First-principles data

| crystal | system | method | remark | quadrupole coupling C_Q of ⁶⁷Zn [MHz] |
|---|---|---|---|---|
| a-InGaZnO4 cooled at a rate of 3 × 10¹² K/s | Zn atom (bonded to 4 O; 3.90 Å from the defect) at an O vacancy (charge 0; the missing O was bonded to 1 In, 1 Ga and 2 Zn; nearest metals In at 1.5 Å, Ga at 1.8 Å, Zn at 2.2 Å, Zn at 2.7 Å and Ga at 3.5 Å) | LAK on r2SCAN geometries | such values missed their lab check; a learned potential made the glass; includes a lasting rearrangement of the glass | 21.7 |